Computed values

PBEsol gives trigonal ordered Zr0.25Ti1.75O [P3m1] a V/N of 12 A^3/atom.

OFR2 gives neutral antisite magnesium on the silver sublattice (Mg_Ag) in rhombohedral AgMg4Pd2Rh [R-3m] (32-atom host supercell) a N(E) within ~0.4 eV of E_F of 0.406 states/eV per atom.

r²SCAN+rVV10 gives nitrogen incorporated on the oxygen sublattice (N_O) (4-fold site) in orthorhombic Cu2MgO3 [Pmmn] (site fraction 1/24) a substitution energy E_sub of 3.7 eV.

PBEsol gives a rhombohedral AlAs2Ga4P3(11-20) slab [R3m] (7.8 Å thick layer) an EA of 4.2 eV.

r²SCAN+SOC gives the (10-11) surface of RhPt2Sn4 [R-3m] (10.9 Å film) (remark: doubtful) a N(E) within ~0.2 eV of E_F of 0.420 states/eV per atom.

vdW-DF3-opt2 predicts that a two-dimensional (2D) nanosheet of monoclinic Hf3S4SeTe [Cm] (1-layer) has a cleavage energy of 0.3 J/m^2.

HSE06 gives a neutral vacancy on the nitrogen sublattice (V_N) (site 3 of 3) in rhombohedral ordered In0.6Al0.4N [R-3m] (pure-element reservoirs, 40-atom supercell) (remark: doubtful: it includes the strain energy of another functional's geometry) an E_f of 3.1 eV.

PBEsol predicts that a (100) film of Ca3Mg2Zn2 (about 11 Å thick (on the ordered crystal's own axes), with In for the outermost Mg) has an E_vac − E_F of 3.5 eV.

BLYP predicts that the (110) surface of V3Ni2 [I4/mmm] (5.3 Å film) (remark: doubtful: it includes the strain energy of another functional's geometry) has an E_surf of 2.2 J/m^2.

r2SCAN gives tetragonal Ir2NbTiY [I-4m2] a cell parameter a of 4.347 Å, a cell parameter along the c axis of 10.49 Å, a crystallographic density D_x of 10.29 g/cc, a mean nearest-neighbour distance of 2.710 Å and a smallest interatomic separation of 2.554 Å.

LDA predicts that tetragonal Bi4Sc5Sn [I4/m] has a N(E) within ~0.4 eV of E_F of 0.371 states/eV per atom.

PBEsol+D3(BJ) gives Te substituting for Se (next to 1 Ag) in CaLaAgSe3 [P21/m] (1 in 12) a calculated maximum bandgap in the neighbourhood of the Fermi energy of 0.916 eV and a calculated highest occupied to lowest unoccupied eigenvalue gap of 0.916 eV.

CHGNet 0.3.0 (machine-learned potential) predicts that a monoclinic CeI4Sr(100) slab [C2/c] (4.2 Å thick layer) has an E_surf of 0.2 J/m^2.

PBEsol gives monoclinic Co2Mo4NbTa2 [C2/m] a crystallographic density D_x of 11.78 g/cc, a mean nearest-neighbour distance of 2.628 Å, a cell parameter a of 13.15 Å, a cell parameter along the b axis of 3.153 Å, a cell parameter along the c axis of 6.872 Å and a β angle of the conventional unit cell of 108.9 °.

TASK gives tetragonal BiCa2O4 [I41/amd] a N(E) within ~0.4 eV of E_F of 0.353 states/eV per atom.

r²SCAN+rVV10 gives an orthorhombic Ag2SSe2Sn(010) slab [Cmc21] (7.2 Å thick layer) an E_surf of 0.3 J/m^2.

HSE06 predicts that an orthorhombic SSe2Y2(010) slab [Immm] (5.6 Å thick layer) has an EA of 3.7 eV.

r2SCAN predicts that a neutral vacancy on the lanthanum sublattice (V_La) in trigonal Al3FeLa3Si2 [P31m] (27-atom host supercell) has a N(E) within ~0.4 eV of E_F of 0.460 states/eV per atom, a DOS spin polarization near E_F of 0.00 %, a total spin magnetic moment of the cell of 6.749 μ_B and a largest atomic spin magnetic moment of 2.659 μ_B.

r2SCAN predicts that a tetragonal Fe8Sn(100) slab [I4/mmm] (11.3 Å thick layer) has a net magnetic moment μ of 2.5 Bohr magnetons per atom.

PET-MAD-S 1.6 (machine-learned potential) predicts that monoclinic AsF4P3Sr4 [Cm] has a transverse acoustic velocity v_T in polycrystalline form of 2.518 km/s and a θ_D from the mean sound velocity of 309.7 K.

DD-RSH-CAM gives a neutral vacancy on the zinc sublattice (V_Zn) (site 2 of 2) in trigonal CdMgO8Zn6 [P3m1] (32-atom host supercell) a calculated highest occupied to lowest unoccupied eigenvalue gap of 1.988 eV, a total spin magnetic moment of the cell of 2 μ_B and a largest atomic spin magnetic moment of 0.783 μ_B.

HSE06 predicts that hafnium incorporated on the zirconium sublattice (Hf_Zr) in cubic NbV4Zr [F-43m] (site fraction 1/4) has a N(E) within ~0.4 eV of E_F of 1.224 states/eV per atom.

B1WC gives sulfur incorporated on the selenium sublattice (S_Se) (site 1 of 4) in triclinic KSb2Se4 [P-1] (site fraction 1/16) a calculated maximum bandgap in the neighbourhood of the Fermi energy of 1.700 eV and a calculated highest occupied to lowest unoccupied eigenvalue gap of 1.700 eV.

r2SCAN predicts that lead incorporated on the iron sublattice (Pb_Fe) (site 2 of 2) in orthorhombic Fe3O4 [Amm2] (site fraction 1/18) has a cell parameter a of 9.966 Å, a cell parameter along the b axis of 2.846 Å, a cell parameter along the c axis of 9.903 Å, a ⟨d⟩ from the doped site to its 6 NNs of 2.403 Å and a volumetric strain based on volume per atom of 4.396 %.